Crystal & Space group & Case & Functional & ⁶⁹Ga nuclear quadrupole coupling eQV_zz/h [MHz] & Integrated spin magnetization in the atom's Voronoi volume [electrons] \\
\hline
wurtzite gallium mononitride & P6₃mc, hexagonal & Al-B pair (Al(Ga)–B(Ga)), charge +1, spin 1/2, about Cs symmetry, nucleus: Ga with 4 N at 1.93 to 2.05 Å, 5.21 Å from the atom with the most spin & PBEsol on HSE06 geometries & 23.1 & 0.001 \\
β-gallia & C2/m, monoclinic & Be-Si pair (Be(Ga)–Si(Ga)), charge +1, spin 1/2, on the Ga site with 4 O at a mean 1.84 Å and the Ga site with 4 O at a mean 1.84 Å, about Cs symmetry, nucleus: Ga with 6 O at 1.90 to 2.06 Å, 2.06 Å from the atom with the most spin, mean of 2 alike & r²SCAN on HSE06 geometries & -17.5 & -0.007 \\